First-principles data

| Compound | Space group | Case | Method | Result | experiment |
|---|---|---|---|---|---|
| Y3Cu2Al7 | R-3m, no. 166 | (10-11) slab | r2SCAN | WF 3.28 eV | - |
| AgIn5Se8 | P-42m, no. 111 | - | phonons at Γ and the response to a field (r2SCAN+rVV10) | AMSET input static dielectric constant ε_0 11.2; effective phonon energy for polar optical scattering 18 meV | - |
| Ca2NiPd2 | Cmce | (021) surface, no spin | r2SCAN | WF 2.39 eV | - |
| Y3NiGa10 | Pmmm, no. 47 | (010) slab, spin-paired calculation | r2SCAN | surface energy γ 1.19 J/m2 | - |
| AgGa(SO4)2 | C2/m, no. 12 | - | HSE06 | calculated minimum direct band gap 5.25 eV; D_calc 3.89 g/cm³; energy above the convex hull of competing phases -4 meV atom⁻¹ | - |
| In5Bi3 | I4/mcm, no. 140 | (110) slab | r2SCAN+rVV10 | WF 4.00 eV | - |
| Co4Ni3 | P63/m, no. 176 | - | r2SCAN+rVV10 | calculated energy gap 0.00 eV | - |
| Sc2AsSe | P63/mmc, no. 194 | - | r2SCAN, from the optical spectrum | Drude plasma frequency 3.60 eV | - |
| orthorhombic perovskite TmRhO3 | - | - | r2SCAN+rVV10 | bulk modulus B_0 219 GPa | - |
| NiMnO2(OH) | Cmc21 | - | r2SCAN | cell volume per atom 9.1 Å³ per atom | - |
| Y4ZrN5 | I4/m | - | r2SCAN, from the optical spectrum | Drude plasma frequency 4.03 eV | - |
| gamma-lithium metaborate | - | (110) slab | r2SCAN | surface energy γ 0.89 J/m2 | - |
| ZrTaOs | Imma | (011) surface | r2SCAN | surface energy γ 2.82 J/m2 | - |
| Ag2S | Cmcm | - | HSE06 | calculated minimum direct band gap 2.11 eV | Ag2S (P21/c): band gap = 1.03 eV |
| MgZn2P2 | P-3m1 | - | r2SCAN | bulk modulus B_0 80 GPa | - |
| Ti3N | R-3c | (10-10) surface | r2SCAN | surface energy γ 2.48 J/m2 | - |
| LiVP2O7 (lithium vanadium diphosphate) | P21, no. 4 | - | HSE06 | calculated minimum direct band gap 3.37 eV | - |
| ordered ReSe0.5S1.5 | P-1, no. 2 | - | perturbation theory (r2SCAN) | optical dielectric constant (AMSET input) 11.3 | - |
| AgCu2AsTe4 | I-4 | (121) surface | r2SCAN+rVV10 | surface energy γ 0.40 J/m2 | - |
| CdS (cadmium monosulfide) | P63mc, no. 186 | - | an optimally tuned hybrid (PBE-based) | tuned short-range Hartree–Fock exchange fraction 32.5 %; Wannier function spread (tuning orbital) 2.76 Å² | - |
| Bi3S4 | R-3m, no. 166 | - | optB86b-vdW | total magnetic moment per atom 0.00 μB per atom | - |
| zinc-blende cadmium(II) selenide | F-43m, no. 216 | - | r2SCAN | calculated energy gap 1.02 eV | band gap = 1.7 eV (zincblende, 300 K) |
| monoclinic HfO2 | P21/c | - | r2SCAN | κ_L along a at 300 K (BTE, r2SCAN) 12.27 W/m-K; b-axis lattice thermal conductivity at 300 K from the Boltzmann transport equation with r2SCAN 13.83 W/m-K; κ_L,c(300 K) from DFT (r2SCAN) + phonon BTE 10.59 W/m-K; κ-weighted median phonon MFP (r2SCAN, BTE, 300 K) 38.3 nm; r2SCAN-BTE orientationally averaged lattice thermal conductivity at 300 K in the isotopically pure limit 12.38 W/m-K; fractional four-phonon contribution to the inverse lifetime of heat-carrying phonons at 300 K from Boltzmann transport theory at the r2SCAN level 3.5 % | thermal conductivity = 1.14 W/(m K) (monoclinic), thermal conductivity = 1.67 W/(m K) (monoclinic, 311 K) |
| Sc3CoC4 | Immm | - | r2SCAN | D_calc 4.54 g/cm³; energy above the convex hull of competing phases -50 meV atom⁻¹; cohesive energy per atom 6.44 eV atom⁻¹; DOS(E_F) 0.26 per eV per atom | - |
| ordered GaSb0.75As0.25 | I-42m, no. 121 | - | HSE06 | calculated minimum direct band gap 0.88 eV | GaSb0.75As0.25 (alloy, F-43m): band gap = 0.68 eV (polycrystal, 300 K, optical) |
| Mg2Al2Se4S | P3m1, no. 156 | carriers: holes | PBEsol, with the gap widened to HSE06's | ε_∞ (scissor-corrected to the HSE06 gap) 5.4; total (electronic + ionic) dielectric constant with the gap shifted to that of HSE06 9.9 | - |
| Cr3Si-type Mo3Al | - | - | phonons alone in r2SCAN, at 300 K | electron mean free path λ at 300 K (r2SCAN, with any SOC correction) 7.3 nm; resistivity due to electron-phonon scattering at 300 K 21.40 μΩ·cm | resistivity = 45.9 μΩ cm (293 K) |
| Mn2CoGe3 | Cmmm, no. 65 | - | PBEsol | phonon-limited current spin polarization P, maximized over direction 0.00 %; magnitude of the mean phonon-limited current spin polarization 0.00 %; smallest principal value of the phonon-limited resistivity tensor at 300 K 18.43 μΩ·cm | - |
| ScZr4N5 | I4/m | - | r2SCAN | cell volume per atom 11.9 Å³ per atom | - |
| Dy2Hg3Sn3 | Pmmm, no. 47 | - | phonons alone in r2SCAN, at 300 K | electron λ_mfp (300 K, r2SCAN) 5.3 nm | - |
| CoIn | P6/mmm, no. 191 | - | revTPSS | enthalpy of formation 0.07 eV atom⁻¹ | - |
| wurtzite-derived magnesium germanium nitride | - | temperature: 300, grain: 20, mass of: Ge, mass: 28.1 | Boltzmann equation in r2SCAN, with Ge's mass set to 28.1 | average lattice thermal conductivity at 300 K for a grain size of 20 nm (BTE, r2SCAN, atomic mass of one element modified) 13.56 W/m-K | - |